Simulation summary

When Sr2Pd3Ga in P6_3/mmc, hexagonal is calculated with r2SCAN, the average Bader charge of Sr is 1.28 e, the average Bader charge of Pd is -0.85 e and the average Bader charge of Ga is 0.00 e.
When SnH3SBr3 in Pmc2_1, orthorhombic is calculated with r2SCAN+rVV10, the average Bader charge of Sn is 1.18 e, the average Bader charge of H is 0.16 e, the average Bader charge of S is 0.22 e and the average Bader charge of Br is -0.63 e.
When AcCrOSe2 in C2/m, monoclinic is calculated with r2SCAN, the average Bader charge of Cr is 1.37 e, the average Bader charge of Ac is 2.14 e, the average Bader charge of O is -1.39 e and the average Bader charge of Se is -1.06 e.
We ran r2SCAN+rVV10 on C5H6N2O2S in P-1, triclinic and found that its average Bader charge of C is 0.19 e, its average Bader charge of H is 0.23 e, its average Bader charge of O is -1.40 e, its average Bader charge of N is -1.38 e and its average Bader charge of S is 3.24 e.
When AgZn6Ga in Amm2 is calculated with r2SCAN, the average Bader charge of Ag is -0.35 e, the average Bader charge of Zn is 0.07 e and the average Bader charge of Ga is -0.07 e.
When V5Cr3 in P4/mmm is calculated with r2SCAN, the average Bader charge of V is 0.31 e and the average Bader charge of Cr is -0.51 e.
When C2H8FN4O4P in Cc, monoclinic is calculated with r2SCAN+rVV10, the average Bader charge of C is 1.94 e, the average Bader charge of H is 0.53 e, the average Bader charge of P is 3.88 e, the average Bader charge of O is -1.46 e, the average Bader charge of N is -1.33 e and the average Bader charge of F is -0.85 e.
When LiRhZnSn in F-43m, cubic is calculated with r2SCAN, the average Bader charge of Li is 0.85 e, the average Bader charge of Rh is -1.10 e, the average Bader charge of Zn is 0.17 e and the average Bader charge of Sn is 0.08 e.
We ran r2SCAN+rVV10 on Fr2SiCl6 in Fm-3m, cubic and found that its average Bader charge of Fr is 0.89 e, its average Bader charge of Si is 2.86 e and its average Bader charge of Cl is -0.77 e.
When Y3O in R-3c is calculated with r2SCAN, the average Bader charge of Y is 0.52 e and the average Bader charge of O is -1.57 e.
We ran r2SCAN+rVV10 on CoTa2S5 in Cmcm, orthorhombic and found that its average Bader charge of Co is 0.38 e, its average Bader charge of Ta is 2.03 e and its average Bader charge of S is -0.89 e.
When Na2PuBr2Cl4 in C2/m is calculated with r2SCAN+U, the average Bader charge of Na is 0.90 e, the average Bader charge of Pu is 2.23 e, the average Bader charge of Br is -0.62 e and the average Bader charge of Cl is -0.69 e.
When Rb3Mg2Cl7 in I4/mmm, tetragonal is calculated with r2SCAN+rVV10, the average Bader charge of Rb is 0.87 e, the average Bader charge of Mg is 1.75 e and the average Bader charge of Cl is -0.87 e.
When ZrAl3-type Pd3In in I4/mmm is calculated with r2SCAN, the average Bader charge of Pd is -0.28 e and the average Bader charge of In is 0.84 e.
We ran r2SCAN on NbAuBi in I4/mmm and found that its average Bader charge of Nb is 0.85 e, its average Bader charge of Au is -0.91 e and its average Bader charge of Bi is 0.06 e.
When Y2Ni4Ga3Al in P-4m2, tetragonal is calculated with r2SCAN, the average Bader charge of Y is 1.75 e, the average Bader charge of Ni is -1.03 e, the average Bader charge of Ga is -0.27 e and the average Bader charge of Al is 1.41 e.
We ran r2SCAN on ZrPd5As in P4/mmm, tetragonal and found that its average Bader charge of Zr is 1.84 e, its average Bader charge of Pd is -0.38 e and its average Bader charge of As is 0.06 e.
When ZrFe4Ga8 in I4/mmm, tetragonal is calculated with r2SCAN, the average Bader charge of Zr is 1.48 e, the average Bader charge of Fe is -0.12 e and the average Bader charge of Ga is -0.13 e.
We ran r2SCAN on Ni14ZnGa in Amm2, orthorhombic and found that its average Bader charge of Ni is -0.04 e, its average Bader charge of Zn is 0.26 e and its average Bader charge of Ga is 0.36 e.
We ran r2SCAN on VCr2Mn in I4/mmm, tetragonal and found that its average Bader charge of V is 0.53 e, its average Bader charge of Cr is -0.06 e and its average Bader charge of Mn is -0.40 e.
When Sr8MgMn6O20 in P1, triclinic is calculated with r2SCAN+U, the average Bader charge of Sr is 1.61 e, the average Bader charge of Mg is 1.72 e, the average Bader charge of Mn is 1.88 e and the average Bader charge of O is -1.29 e.
We ran r2SCAN on TaRuRhPd in Pmmm, orthorhombic and found that its average Bader charge of Ta is 1.53 e, its average Bader charge of Ru is -0.40 e, its average Bader charge of Rh is -0.57 e and its average Bader charge of Pd is -0.56 e.
We ran r2SCAN on CeIr2Ge2 in P4/nmm, tetragonal and found that its average Bader charge of Ce is 1.64 e, its average Bader charge of Ir is -1.11 e and its average Bader charge of Ge is 0.30 e.
When CsAtCl6 in R-3m, rhombohedral is calculated with r2SCAN+rVV10, the average Bader charge of Cs is 0.89 e, the average Bader charge of At is 2.12 e and the average Bader charge of Cl is -0.50 e.
When C15H8FNO2 in P-1, triclinic is calculated with r2SCAN+rVV10, the average Bader charge of C is 0.23 e, the average Bader charge of H is 0.13 e, the average Bader charge of O is -1.20 e, the average Bader charge of N is -1.36 e and the average Bader charge of F is -0.70 e.
When Y2MnNi3P4 in P-4m2, tetragonal is calculated with r2SCAN, the average Bader charge of Y is 1.77 e, the average Bader charge of Mn is 0.63 e, the average Bader charge of Ni is -0.16 e and the average Bader charge of P is -0.92 e.
We ran r2SCAN on Mg3Zn2Ga in Cmmm, orthorhombic and found that its average Bader charge of Mg is 1.54 e, its average Bader charge of Zn is -1.47 e and its average Bader charge of Ga is -1.69 e.
We ran r2SCAN on Y2MgZr3N6 in C2/m and found that its average Bader charge of Y is 1.85 e, its average Bader charge of Mg is 1.72 e, its average Bader charge of Zr is 2.16 e and its average Bader charge of N is -1.99 e.
We ran r2SCAN on LiMo2SbO8 in C2/c and found that its average Bader charge of Li is 0.92 e, its average Bader charge of Mo is 2.82 e, its average Bader charge of Sb is 2.03 e and its average Bader charge of O is -1.07 e.
We ran r2SCAN on ZnCrO4 in C2/m and found that its average Bader charge of Zn is 1.48 e, its average Bader charge of Cr is 2.22 e and its average Bader charge of O is -0.92 e.
We ran r2SCAN+rVV10 on Na3TlPa2Te6 in C2/m and found that its average Bader charge of Na is 0.86 e, its average Bader charge of Tl is 0.41 e, its average Bader charge of Pa is 1.90 e and its average Bader charge of Te is -1.13 e.
When MgIn11 in P4/mmm is calculated with r2SCAN, the average Bader charge of Mg is 1.42 e and the average Bader charge of In is -0.13 e.